DFT results

RPBE on rescaled r2SCAN geometries gives a free-standing [111] nanowire (d = 1.06 nm) of metallic rhodium (space group Fm3̄m) (42 atoms per repeat) (remark: functionals differ widely on its moments) an electronic density of states at the Fermi energy, N(EF) of 1.77 states/(eV atom).

r2SCAN on PBEsol geometries predicts that randomly placed interstitial O atoms in RhAl (space group Pm-3m) (6.1 per 100 lattice sites) has an electronic density of states at the Fermi energy, N(EF) of 0.23 states/(eV atom).

RPBE on rescaled r2SCAN geometries predicts that an isolated 1.23 nm thick (111) slab of cobalt disilicide (space group Fm3̄m) (12 atomic layers, both faces Si-terminated and cut 0.77 Å above the next Co layer, with 8.2 O atoms/nm² adsorbed in an ordered layer on the top face) has a Fermi-level DOS normalized per conductor atom of 0.544 states/(eV atom).

PBEsol gives vacancies created by randomly removing Cu atoms in CuAl intermetallic (space group C2/m) (3.0 per 100 lattice sites, or 6% of the Cu sites) an electronic density of states at the Fermi energy, N(EF) of 0.23 states/(eV atom).

r2SCAN gives an isolated 0.92 nm thick (111) slab of aluminium (space group Fm3̄m) (4 atomic layers) an electronic density of states at the Fermi energy, N(EF) of 0.426 states/(eV atom).

r2SCAN gives a free-standing 1 nm diameter [110] nanowire of CoSi (space group P213) (46 atoms per repeat, as Co23Si23) (remark: magnetic here, unlike the bulk, perhaps spuriously) an electronic density of states at the Fermi energy, N(EF) of 0.340 states/(eV atom).

PBEsol on rescaled r2SCAN geometries predicts that a free-standing 0.59 nm thick (001) film of NbAs (space group I41md) (4 atomic layers, unlike faces with the top one Nb-terminated, with 8.3 H atoms/nm² adsorbed in an ordered layer on the top face) (remark: functionals differ widely on its moments) has a Fermi-level DOS normalized per conductor atom of 0.898 states/(eV atom).

LDA on PBEsol geometries predicts that vacancies created by randomly removing Al atoms in IrAl intermetallic (space group Pm3̄m) (2.8 per 100 lattice sites, or 6% of the Al sites) has an electronic density of states at the Fermi energy, N(EF) of 0.099 states/(eV atom).

PBEsol gives O atoms randomly occupying interstitial sites in elemental ruthenium (space group P6₃/mmc) (12.0 per 100 lattice sites) an electronic density of states at the Fermi energy, N(EF) of 0.81 states/(eV atom).

r2SCAN predicts that an isolated 0.72 nm thick (100) slab of copper (space group Fm3̄m) (4 atomic layers, with 7.8 Cl atoms/nm² adsorbed in an ordered layer on the top face) has a Fermi-level DOS normalized per conductor atom of 0.341 states/(eV atom).

r2SCAN predicts that a free-standing [100] nanowire (d = 0.55 nm) of PtAl intermetallic (space group P2₁3) (8 atoms per repeat, as Al4Pt4) (remark: partly reconstructed from the ideal cut) has an electronic density of states at the Fermi energy, N(EF) of 0.459 states/(eV atom).

PBEsol predicts that randomly placed Si atoms on Ir sites in Ir (space group Fm-3m) (12.0 per 100 lattice sites) has an electronic density of states at the Fermi energy, N(EF) of 0.83 states/(eV atom).